Calculated properties

An In atom (bonded to 6 O; 3.38 Å from the defect) at an O vacancy holding two H (charge 0; as two H on metals; the missing O was bonded to 1 In and 2 Ga; nearest metals Ga at 1.6 Å, In at 2.2 Å, Ga at 2.5 Å, Zn at 2.9 Å and Ga at 3.6 Å) in a-InGaZnO4 at a low density of 5.53 g/cm³ was studied in DFT-r2SCAN (remark: such values missed their lab check, which had only other elements; a learned potential made the glass), where its ¹¹⁵In quadrupole coupling C_Q (eQV_zz/h) equals -148 MHz and its η (EFG) equals 0.53.